First-principles data

- ordered PbS0.4Se0.2Te0.4(0 1 0) surface in Imm2, 6.2 Å thick: DFT (LDA) (remark: doubtful: it includes the strain energy of another functional's geometry) E_surf 0.21 J m⁻²
- WMoCrC3(11-20) surface in P3m1, 8.5 Å thick: r2SCAN+rVV10 E_surf 3.98 J m⁻²
- K2Na2HgAs2(11-20) surface in R-3m, 13.3 Å thick: PET-OMAD-S (machine-learned potential) E_surf 0.27 J m⁻²
- La3Sb(3 1 1) surface in Pm-3m, 8.9 Å thick: vdW-DF3-opt1 (remark: doubtful: it includes the strain energy of another functional's geometry) E_surf 1.04 J m⁻²
- Y4ScAs5(0 0 1) surface in I4/m, 8.5 Å thick: DFT-PBEsol E_surf 0.76 J m⁻²
- Mg5In2Sn2 in C2/m, (001) surface, 18.5 Å film: hybrid DFT (HSE06) (remark: doubtful: it includes the strain energy of another functional's geometry) E_surf 0.59 J m⁻²
- LaZnAs2(1 0 0) surface in P4/nmm, 8.1 Å thick: DFT-PBEsol E_surf 0.67 J m⁻²
- Ca2Rh(1 1 1) surface in Fm-3m, 15.7 Å thick: HSEsol (remark: doubtful: it includes the strain energy of another functional's geometry) E_surf 0.60 J m⁻²
- HgBiAs(11-20) surface in R3m, 6.0 Å thick: DFT-PBEsol E_surf 0.37 J m⁻²
- Fr2HgF2Cl2(0 0 1) surface in I4/mmm, 8.0 Å thick: PET-MAD-S 1.6 (machine-learned potential) E_surf 0.10 J m⁻²
- Rb3AuI2(1 0 0) surface in I4/mmm, 10.2 Å thick: r2SCAN+D4 E_surf 0.21 J m⁻²
- Y3PBi2(10-10) surface in P-3m1, 14.6 Å thick: DFT (r2SCAN) (remark: doubtful: it includes the strain energy of another functional's geometry) E_surf 1.32 J m⁻²
- Sr3Ca5 in R-3m, (11-20) surface, 10.0 Å film: r2SCAN+SOC E_surf 0.50 J m⁻²
- CdZn2STe2(1 0 0) surface in I-4m2, 8.4 Å thick: hybrid DFT (HSE06) E_surf 0.22 J m⁻²
- CaRu2O6 in P-31m, (11-20) surface, 5.2 Å film: DFT-PBEsol E_surf 0.79 J m⁻²
- InGa2Sn(1 0 1) surface in P4/nmm, 12.3 Å thick: r2SCAN-L (remark: doubtful: it includes the strain energy of another functional's geometry) E_surf 0.25 J m⁻²